The H–H complex (H<sub>i</sub>–H<sub>i</sub>) in m-HfO<sub>2</sub> (N↑ − N↓ equivalent to 1 μB at q = -1 and 0 μB at q = -2, higher-lying local minimum at q = -1) was studied in HISS (remark: one charge is never the lowest (negative U); it has rearranged away from the named sites; the pair isn't bound at some charges), where its mass-weighted atomic displacement between the relaxed -1 and -2 charge states equals 3.70 amu^½ Å and its largest atomic displacement between the -1 and -2 charge states equals 0.58 angstrom.
Within HISS, the Mg–vacancy complex (Mg<sub>Si</sub>–V<sub>N</sub>) in beta-Si<sub>3</sub>N<sub>4</sub> [No. 176] (N site with 3 Si ligands, mean bond length 1.73 Å, net spin moment 1 μB when the charge is 0 and 0 μB when it is -1) (remark: one charge is never the lowest (negative U)) is found to have a mass-weighted atomic displacement between the relaxed 0 and -1 charge states of 3.65 amu^½ Å and a largest atomic displacement between the 0 and -1 charge states of 0.56 angstrom.
Within DFT (r2SCAN), interstitial Au in alpha-Al2O3 [R-3c] (net spin 0 μB at charge +1 and 1 μB at charge 0, in a metastable form at charge +1) (remark: one charge is never the lowest (negative U)) is found to have a mass-weighted atomic displacement between the relaxed +1 and 0 charge states of 3.50 amu^½ Å and a largest atomic displacement between the +1 and 0 charge states of 0.21 angstrom.
The N interstitial in alpha-quartz SiO<sub>2</sub> (N↑ − N↓ equivalent to 0 μB at q = -1 and 1 μB at q = -2, higher-lying local minimum at q = -1) was studied in DD-r²SCAN (remark: one charge is never the lowest (negative U)), where its mass-weighted atomic displacement between the relaxed -1 and -2 charge states equals 7.08 amu^½ Å and its largest atomic displacement between the -1 and -2 charge states equals 0.88 angstrom.
P on the O site in MgO (spin magnetic moments of 1 and 0 μB in charge states 0 and -1, respectively) was studied in hybrid DFT (HSE06), where its mass-weighted atomic displacement between the relaxed 0 and -1 charge states equals 1.31 amu^½ Å and its largest atomic displacement between the 0 and -1 charge states equals 0.08 angstrom.
Within DD-r²SCAN, the Ir interstitial in 4H-SiC (spin magnetic moments of 0 and 1 μB in charge states +1 and 0, respectively) is found to have a mass-weighted atomic displacement between the relaxed +1 and 0 charge states of 3.32 amu^½ Å and a largest atomic displacement between the +1 and 0 charge states of 0.40 angstrom.
The Ge–vacancy complex (Ge<sub>Si</sub>–V<sub>Si</sub>) in Si (spin magnetic moments of 1 and 0 μB in charge states +1 and 0, respectively) was studied in HISS (remark: the spin is unsure), where its mass-weighted atomic displacement between the relaxed +1 and 0 charge states equals 6.93 amu^½ Å and its largest atomic displacement between the +1 and 0 charge states equals 0.53 angstrom.
Ru on the Ga site in GaN (N↑ − N↓ equivalent to 1 μB at q = 0 and 2 μB at q = -1, higher-lying local minimum at q = -1) was studied in HISS (remark: a lower electronic state was found), where its mass-weighted atomic displacement between the relaxed 0 and -1 charge states equals 1.40 amu^½ Å and its largest atomic displacement between the 0 and -1 charge states equals 0.18 angstrom.
A Ga vacancy in beta-Ga<sub>2</sub>O<sub>3</sub> (Ga site with O coordination number 4 and average bond distance 1.84 Å, supercell moment 2 μB for charge -1, 1 μB for charge -2, metastable atomic arrangement for charge -2) was studied in DFT (r2SCAN) (remark: one charge is never the lowest (negative U)), where its mass-weighted atomic displacement between the relaxed -1 and -2 charge states equals 2.37 amu^½ Å and its largest atomic displacement between the -1 and -2 charge states equals 0.18 angstrom.
Within hybrid DFT (HSE06), a Ga vacancy near the interface of Al2O3 on GaN(0001) (interface 1: Ga-polar GaN(0001) against Al<sub>2</sub>O<sub>3</sub>, site 0.8 Å into GaN with 3 N and 1 O neighbours) (remark: one site in one model; the defect moves or rebonds away from this site; includes a wider rearrangement of the stack; not converged with the cell's size; this method missed its lab check; includes rebonding) is found to have a ΔQ between the relaxed geometries of charge states +2 and -2 of 22.7 amu^½ Å.
A Si vacancy in HfSiO<sub>4</sub> [No. 141] (spin magnetic moments of 2 and 1 μB in charge states 0 and -1, respectively) was studied in DFT (r2SCAN) (remark: the same atoms are lower as another defect), where its mass-weighted atomic displacement between the relaxed 0 and -1 charge states equals 3.30 amu^½ Å and its largest atomic displacement between the 0 and -1 charge states equals 0.49 angstrom.
Within hybrid DFT (HSE06), an O vacancy near the interface of amorphous Al2O3 on amorphous InGa3Zn2O8 (3.2 Å into the amorphous Al2O3 from interface 1, at a site bonded to 4 Al) (remark: one site in one model; one charge is only metastable; a lower structure may be missing; this method missed its lab check; includes rebonding) is found to have a ΔQ between the relaxed geometries of charge states +2 and 0 of 13.6 amu^½ Å.
Within hybrid DFT (HSE06), an N vacancy near the interface of Si3N4 on the polar faces of GaN (6.0 Å into the GaN from interface 2, the N face, (000-1), of GaN against Si3N4, at a site bonded to 4 Ga) (remark: one site in one model; this method missed its lab check) is found to have a ΔQ between the relaxed geometries of charge states +3 and +1 of 7.5 amu^½ Å.
The Ga–vacancy complex (Ga<sub>Ge</sub>–V<sub>Ge</sub>) in Ge (spin magnetic moments of 0 and 1 μB in charge states -1 and -2, respectively) was studied in DD-r²SCAN (remark: the spin is unsure; depends on the cell's size), where its mass-weighted atomic displacement between the relaxed -1 and -2 charge states equals 1.13 amu^½ Å and its largest atomic displacement between the -1 and -2 charge states equals 0.05 angstrom.
Within DD-r²SCAN, a Zn-on-Ga antisite defect in ZnGaInO<sub>4</sub> [No. 10] (cation-ordered cell, M = 1 μB at charge 0, M = 0 μB at charge -1) is found to have a mass-weighted atomic displacement between the relaxed 0 and -1 charge states of 2.94 amu^½ Å and a largest atomic displacement between the 0 and -1 charge states of 0.16 angstrom.
Hg on the Si site in zinc-blende Si<sub>0.5</sub>Ge<sub>0.5</sub> [No. 216] (ordered-alloy cell, N↑ − N↓ equivalent to 3 μB with defect charge +1 and 2 μB with defect charge 0) was studied in DD-r²SCAN (remark: the spin is unsure), where its mass-weighted atomic displacement between the relaxed +1 and 0 charge states equals 1.46 amu^½ Å and its largest atomic displacement between the +1 and 0 charge states equals 0.06 angstrom.